{"compound": "TaVB", "space_group": "Pnma", "method": "DFT-r2SCAN", "cell volume per atom [Å³/atom]": 12}
{"compound": "CaZn2Al", "space_group": "Cmcm", "method": "DFT-r2SCAN", "cell volume per atom [Å³/atom]": 19}
{"compound": "Rh4Zn3Ge", "space_group": "P4/mmm", "method": "DFT-r2SCAN", "cell volume per atom [Å³/atom]": 13}
{"compound": "V2MoRu5", "space_group": "Fmm2", "method": "DFT-r2SCAN", "cell volume per atom [Å³/atom]": 14}